a regular Si-Si bond with added F near the interface of SiO2 on relaxed Si0.25Ge0.75(001) (d_int = 0.7 Å (in Si0.25Ge0.75, from interface #2)) was studied in TASK (remark: one site in one model; shallow levels aren't counted; the passivant doesn't stay bonded at the defect; the defect moves or rebonds away from this site), where its sole stable charge state within the Si0.25Ge0.75 band gap equals -1 e.